DD-PBE0 run on single F-for-O substitution in amorphous-phase InGaZnO4, fourfold O site in the pristine host, with Zn at 1.97 Å and In at 2.06, 2.20 and 2.21 Å (remark: a learned potential made the glass; not checked against measurements; one site in one model) finished: incorporation energy of ½F2 into the O vacancy (initial charge 0, final charge +1, Fermi energy at the CBM, negative if exothermic) = -3.14 eV, incorporation energy of ½F2 into the O vacancy (initial charge +2, final charge +1, Fermi energy at the CBM, negative if exothermic) = -4.47 eV